Simulation summary

crystal; case; theory; remark; result
wurtzite CoO(0001) with 5.7 bridging OH per nm² (a model of cobalt's native oxide); "reaction MoCl5 → MoCl4* + Cl* at a full inhibitor layer of 3-hexyne (bound by hexyne + H* → C6H11*; 2.8 per nm²), less one molecule per cell,, 1.40 nm² cell, gas at 10 Pa"; transition-state theory on HSE06-D3(BJ)//r²SCAN+rVV10; "not checked against measurements; with estimated vibrations"; log10(forward TOF / s⁻¹) at 400 °C, without the back reaction 4.1
clean Ru(0001) surface; "HfCl4 adsorbed on a full inhibitor layer of p-toluidine (bound by toluidine → C7H8N* + ½ H2; 1.9 per nm²), A = 1.57 nm² per cell"; r²SCAN+rVV10; -; "closest Cl···H contact, Cl of the molecule to H of an inhibitor 2.53 angstrom; closest Hf···N contact, Hf of the molecule to N of an inhibitor 2.29 angstrom; vertical distance of the precursor's Hf above the undisturbed layer's highest heavy atom 1.5 angstrom; net Bader charge of the adsorbed molecule -0.13 e"
amorphous HfO2 with 6.7×10¹⁴ OH/cm²; "tris(cyclopentadienyl)lanthanum adsorbed on a full inhibitor layer of butanethiol (bound by BuSH + OH* → C4H9S* + H2O; 3.3 per nm²), A = 1.19 nm² per cell"; optB88-vdW//r²SCAN+rVV10; "not checked against measurements; includes a rearrangement of the surface; one patch of a glass that a learned potential made"; energy of molecular adsorption, with negative values meaning bound -1.36 eV
clean Cu(111) surface; "reaction HfCl4 → HfCl3* + Cl* at a full inhibitor layer of imidazole (bound by imidazole → C3H3N2* + ½ H2; 6.1 per nm²), less one molecule per cell,, A = 1.48 nm², P = 10 Pa"; transition-state theory on rev-vdW-DF2//r²SCAN+rVV10; "not checked against measurements; with estimated vibrations"; log10 of the surface reaction rate constant relative to the adsorbed state, k in s⁻¹, T = 250 °C -1.3
bare W(110); "reaction [C6H6N]* + HfCp2Me2 → Me* + [C6H6N]Hf(C5H5)2Me* (HfCp2Me2 = bis(cyclopentadienyl)dimethylhafnium) at a full inhibitor layer of aniline (bound by aniline → C6H6N* + ½ H2; 2.7 per nm²), 1.48 nm² cell, gas at 10 Pa"; transition-state theory on rev-vdW-DF2//r²SCAN+rVV10; "not checked against measurements; from a constrained structure, not a true saddle; its electronic state is in doubt; with estimated vibrations"; "log10 of the surface reaction rate constant relative to the adsorbed state, k in s⁻¹, T = 250 °C 10.6; log10(forward TOF / s⁻¹) at 250 °C, without the back reaction 2.8"
amorphous SiO2 with 4.1 OH per nm²; "bis(N,N'-diisopropylacetamidinato)cobalt adsorbed on a full inhibitor layer of (dimethylamino)trimethylsilane (bound by SiMe3(NMe2) + H* → SiC3H9* + C2H7N; 2.8 per nm²), less one molecule per cell,, 1.45 nm² cell, gas at 10 Pa"; transition-state theory on r²SCAN+rVV10; "not checked against measurements; one patch of a glass that a learned potential made; the slab has a lower form; with estimated vibrations"; log10 θeq of the intact molecule at 250 °C, neglecting reactions -9.0
Mo(110), with half a layer of O in threefold hollows (2×1); "reaction O-[C3H9Si]* + Hf(NMe2)4 → O-Hf(NMe2)3* + [C3H9Si]NMe2 (Hf(NMe2)4 = tetrakis(dimethylamido)hafnium) at a full inhibitor layer of (dimethylamino)trimethylsilane (bound by SiMe3(NMe2) → SiC3H9* + C2H6N*; 1.1 per nm²), 1.82 nm² cell, gas at 10 Pa"; transition-state theory on optB88-vdW//r²SCAN+rVV10; "not checked against measurements; from a constrained structure, not a true saddle; the top is only an upper limit; the top may be a constrained point on the way into the layer; with estimated vibrations"; log10 of the surface reaction rate constant relative to the adsorbed state, k in s⁻¹, T = 250 °C -13.8
TiN(111) with θ(O) = 1 at the next N sites and θ(H) = 1/3 on top of the O; reaction O-H* + Hf(MeCp)2Me(OMe) → O-Hf(MeCp)2Me* + MeOH (Hf(MeCp)2Me(OMe) = methoxo(methyl)bis(methylcyclopentadienyl)hafnium), A = 1.62 nm² per cell; r²SCAN+rVV10; not checked against measurements; "ΔE_rxn (separated reactants → adsorbed products) -0.50 eV; net reaction energy with reactants and products at infinite separation 0.27 eV; reaction energy from the separated reactants to the separated products, with the surface annealed 0.05 eV; E_des of the gaseous product 0.78 eV"
amorphous Si3N4 with 4.3 NH2 and 4.3 NH per nm²; "reaction C8H18O3P* + H* → C8H18 + HO3P* at a full inhibitor layer of octylphosphonic acid (bound by OctPO3H2 + NH2* → PC8H18O3* + NH3; 4.3 per nm²), 1.16 nm² cell"; r²SCAN+rVV10; "this method missed its lab check on layers' densities and losses; its edge-sharing tetrahedra may be unusually reactive; one patch of a glass that a learned potential made; the slab has a lower form"; kinetic barrier 2.90 eV
clean c-TaN(100), distorted; "reaction HfCl4 → HfCl3* + Cl* at a full inhibitor layer of (dimethylamino)trimethylsilane (bound by SiMe3(NMe2) → SiC5H14N* + ½ H2; 1.9 per nm²), less one molecule per cell,, A = 1.54 nm² per cell"; r²SCAN+rVV10; "its electronic state is in doubt; the ideal slab's distortion is peculiar to this cell"; "transition-state Bader charge of the reacting Ta atom 1.55 e; transition-state Bader charge of the reacting N atom -1.59 e; transition-state Bader charge of the reacting Hf atom 2.12 e; transition-state Bader charge of the reacting Cl atom -0.71 e"